Calculated properties

Crystal  System  Method  Remark  Result
amorphous In-Ga-Zn oxide (In:Ga:Zn = 1:3:6)  Ga atom (neighbours O at 1.80, 1.83 and 1.84 Å; H at 1.74 Å; nearest metal Zn at 2.93 Å; 1.74 Å from the defect) at an O vacancy holding one H (charge 0; as H on metal; the missing O was bonded to 2 Ga and 2 Zn; nearest metals Zn at 2.0 Å, Zn at 2.1 Å, Ga at 2.1 Å, Ga at 2.3 Å and Zn at 3.1 Å)  r2SCAN  not checked against measurements; a learned potential made the glass; this method's Ga and In couplings were 30 to 70% too small in two measured radicals; the isotropic part lacks core polarization; this form is never the stable one in HSE06  isotropic hyperfine parameter for ⁶⁹Ga 57.8 MHz; gallium-69 principal hyperfine value of least magnitude 51.3 MHz; ⁶⁹Ga hyperfine tensor eigenvalue of second-largest magnitude 51.6 MHz; ⁶⁹Ga hyperfine principal value (largest in magnitude) 70.6 MHz
Ga2O3 in the amorphous phase  Ga atom (neighbours O at 1.87, 1.88, 1.93, 1.94 and 2.11 Å; nearest metal Ga at 2.85 Å; 3.89 Å from the defect) at an O vacancy holding one H (charge 0; as H on metal; the missing O was bonded to 3 Ga; nearest metals Ga at 1.6 Å, Ga at 1.8 Å, Ga at 2.3 Å, Ga at 3.3 Å and Ga at 3.7 Å)  LAK on r²SCAN geometries  not checked against measurements; a learned potential made the glass; the isotropic part lacks core polarization; this form is never the stable one in HSE06  isotropic hyperfine parameter for ⁶⁹Ga 50.3 MHz; gallium-69 principal hyperfine value of least magnitude 48.4 MHz; ⁶⁹Ga hyperfine tensor eigenvalue of second-largest magnitude 48.7 MHz; ⁶⁹Ga hyperfine principal value (largest in magnitude) 53.9 MHz
amorphous 1:4:1 indium-gallium-zinc oxide  Ga atom (neighbours O at 1.86, 1.87, 1.90, 2.00 and 2.00 Å; nearest metal Zn at 3.09 Å; 4.56 Å from the defect) at an O vacancy holding one H (charge 0; as H on metal; the missing O was bonded to 2 Ga; nearest metals Ga at 1.7 Å, Ga at 2.1 Å, Ga at 2.7 Å, Zn at 2.8 Å and Zn at 3.1 Å)  r2SCAN  not checked against measurements; a learned potential made the glass; it may ionize in a larger cell; this method's Ga and In couplings were 30 to 70% too small in two measured radicals; the isotropic part lacks core polarization; this form is never the stable one in HSE06  isotropic hyperfine parameter for ⁶⁹Ga 48.5 MHz; gallium-69 principal hyperfine value of least magnitude 47.1 MHz; ⁶⁹Ga hyperfine tensor eigenvalue of second-largest magnitude 47.5 MHz; ⁶⁹Ga hyperfine principal value (largest in magnitude) 50.8 MHz
amorphous Ga-Zn oxide (Ga:Zn = 1:2)  Ga atom (neighbours O at 1.80, 1.83, 1.88 and 1.93 Å; nearest metal Zn at 2.85 Å; 6.35 Å from the defect) at an O vacancy holding one H (charge 0; as H on metal; the missing O was bonded to 1 Ga and 3 Zn; nearest metals Ga at 1.7 Å, Zn at 2.0 Å, Zn at 2.8 Å, Zn at 3.1 Å and Ga at 3.5 Å)  LAK on r²SCAN geometries  not checked against measurements; a learned potential made the glass; the structure isn't a minimum in HSE06; it may ionize in a larger cell; the isotropic part lacks core polarization; this form is never the stable one in HSE06  isotropic hyperfine parameter for ⁶⁹Ga 59.0 MHz; gallium-69 principal hyperfine value of least magnitude 57.6 MHz; ⁶⁹Ga hyperfine tensor eigenvalue of second-largest magnitude 59.1 MHz; ⁶⁹Ga hyperfine principal value (largest in magnitude) 60.5 MHz
amorphous InGaZnO4 (cooled at 270 K/ps)  Ga atom (neighbours O at 1.83, 1.85, 1.86 and 1.89 Å; nearest metal In at 3.00 Å; 3.92 Å from the defect) at an O vacancy holding one H (charge 0; as H on metal; the missing O was bonded to 2 In, 1 Ga and 1 Zn; nearest metals Ga at 1.8 Å, Zn at 2.0 Å, In at 2.3 Å, In at 3.6 Å and In at 3.7 Å)  LAK on r²SCAN geometries  not checked against measurements; a learned potential made the glass; the isotropic part lacks core polarization; this form is never the stable one in HSE06  isotropic hyperfine parameter for ⁶⁹Ga 63.5 MHz; gallium-69 principal hyperfine value of least magnitude 60.2 MHz; ⁶⁹Ga hyperfine tensor eigenvalue of second-largest magnitude 61.0 MHz; ⁶⁹Ga hyperfine principal value (largest in magnitude) 69.3 MHz
amorphous Ga-Zn oxide (Ga:Zn = 5:1)  metal with the most spin at an O vacancy holding one H (charge 0; with one electron trapped on metals)  r2SCAN  not checked against measurements; a learned potential made the glass; this method's Ga and In couplings were 30 to 70% too small in two measured radicals; the isotropic part lacks core polarization; such forms are almost never the stable ones; some sites may ionize in a larger cell; some sites aren't minima in HSE06  mean isotropic ⁶⁹Ga hyperfine coupling constant over 32 sites where that is Ga 2310 MHz; A_iso(⁶⁹Ga), minimum over 32 sites where that is Ga 959 MHz; maximum isotropic ⁶⁹Ga HFC over 32 sites where that is Ga 4788 MHz; 1σ scatter of the gallium-69 isotropic hyperfine interaction over 32 sites where that metal is Ga 1084 MHz; isotropic ⁶⁹Ga hyperfine coupling (mean over the 22 sites where it's bonded to 3 O) 2340 MHz; isotropic ⁶⁹Ga hyperfine coupling (mean over the 6 sites where it's bonded to 3 O and 1 H) 2117 MHz
amorphous oxide of Ga and Zn in the atomic ratio 2:1  Ga atom (neighbours O at 1.86, 1.86 and 1.92 Å; nearest metal Zn at 2.69 Å; 3.05 Å from the defect) with the most spin in its sphere at an O vacancy holding one H (charge 0; as H on metal; the missing O was bonded to 3 Ga; nearest metals Ga at 2.2 Å, Ga at 2.3 Å, Ga at 2.4 Å, Ga at 2.7 Å and Zn at 3.0 Å)  r2SCAN  not checked against measurements; a learned potential made the glass; this method's Ga and In couplings were 30 to 70% too small in two measured radicals; the isotropic part lacks core polarization; this form is never the stable one in HSE06  isotropic hyperfine parameter for ⁶⁹Ga 2915 MHz; gallium-69 principal hyperfine value of least magnitude 2845 MHz; ⁶⁹Ga hyperfine tensor eigenvalue of second-largest magnitude 2846 MHz; ⁶⁹Ga hyperfine principal value (largest in magnitude) 3055 MHz
amorphous In-Ga-Zn oxide (In:Ga:Zn = 1:3:2)  Ga atom (neighbours O at 1.78, 1.80, 1.88 and 2.01 Å; nearest metal Ga at 2.80 Å; 2.1 Å from the defect) at an O vacancy (charge +1; the missing O was bonded to 3 Ga; nearest metals Ga at 2.1 Å, Ga at 2.5 Å, Ga at 2.6 Å, Zn at 2.7 Å and Ga at 3.5 Å)  HSE06 on r²SCAN geometries  not checked against measurements; a learned potential made the glass; this method's Ga and In couplings were 30 to 70% too small in two measured radicals; the isotropic part lacks core polarization; this form is never the stable one in HSE06  isotropic hyperfine parameter for ⁶⁹Ga 93.0 MHz; gallium-69 principal hyperfine value of least magnitude 89.0 MHz; ⁶⁹Ga hyperfine tensor eigenvalue of second-largest magnitude 90.0 MHz; ⁶⁹Ga hyperfine principal value (largest in magnitude) 102 MHz